Hf3Zr3CN3 (space group #8), Ta dopant on a Hf site (Ta_Hf) (next to 3 N), substituted fraction x = 1/9; PBEsol; D(E) averaged from about 0.4 eV below to about 0.4 eV above EF 0.499 states/eV per atom
Ta3InB2 (tantalum indium boride) (space group #194); PBEsol; D(E) averaged from about 0.4 eV below to about 0.4 eV above EF 0.291 states/eV per atom
Ti3AlO (space group Cmcm), neutral Ti vacancy (15-fold site), 30-atom cell; N12; D(E) averaged from about 0.4 eV below to about 0.4 eV above EF 0.689 states/eV per atom
Sc-Ir-Ni-Sn compound Sc3Ir2NiSn3 (space group #157), neutral Sn antisite on the Ir site (Sn_Ir), cell size N_atoms = 27; PBEsol; D(E) averaged from about 0.4 eV below to about 0.4 eV above EF 0.370 states/eV per atom
Sr-Pt-Ni-Al compound Sr2Pt3NiAl4 (space group #21), Hf dopant on a Sr site (Hf_Sr), substituted fraction x = 1/6; rev-vdW-DF2; D(E) averaged from about 0.4 eV below to about 0.4 eV above EF 0.577 states/eV per atom
MgTi3C (magnesium titanium carbide) (space group #221), Ag dopant on a Mg site (Ag_Mg), substituted fraction x = 1/7; LDA; D(E) averaged from about 0.4 eV below to about 0.4 eV above EF 0.696 states/eV per atom
ordered In1.5Ga2.5C3 (space group #6); r²SCAN; D(E) averaged from about 0.4 eV below to about 0.4 eV above EF 0.064 states/eV per atom
Cr4SnSe8 (space group R-3m); AM05; D(E) averaged from about 0.4 eV below to about 0.4 eV above EF 0.518 states/eV per atom; spin polarization ratio near the Fermi energy 81.07 %; largest local magnetic moment (spin contribution) 2.891 Bohr magnetons
Ni-Co-Ru compound Ni2Co5Ru3 (space group #38); mTASK; D(E) averaged from about 0.4 eV below to about 0.4 eV above EF 0.888 states/eV per atom; spin polarization ratio near the Fermi energy -32.34 %; largest local magnetic moment (spin contribution) 2.096 Bohr magnetons
Ta3GaC (tantalum gallium carbide) (space group #63), Mo dopant on a Ta site (Mo_Ta) (15-fold site), substituted fraction x = 1/18; PBEsol; D(E) averaged from about 0.4 eV below to about 0.4 eV above EF 0.390 states/eV per atom
PdWP2 (palladium tungsten phosphide) (space group #194); optB88-vdW; D(E) averaged from about 0.4 eV below to about 0.4 eV above EF 0.302 states/eV per atom
Ti3GaCN (space group #164), neutral Ti vacancy (V_Ti) (next to 3 N), cell size N_atoms = 48; r²SCAN; D(E) averaged from about 0.4 eV below to about 0.4 eV above EF 0.351 states/eV per atom